{"compound": "ordered Mg0.5Cd0.5S", "space_group": "R3m", "system": "+2% biaxial strain in the (0001) plane, other dimensions held", "method": "GGA-PBE", "hole mass (harmonic mean over directions) [m_e]": 0.472, "energy relative to the unstrained cell [meV/atom]": 7.231, "mean in-plane stress, positive in tension [GPa]": 2.368}
{"compound": "full-Heusler NbFe2Al", "space_group": "Fm-3m", "system": "+1.5% biaxial strain in the (001) plane", "method": "GGA-PBE", "remark": "without LO-TO splitting", "highest zone-center phonon [cm-1]": 335}